Compound  Space group  Method  Energy of formation [eV/atom]
Ba3SrSn2O8  Amm2, #38  GGA-PBEsol  -2.5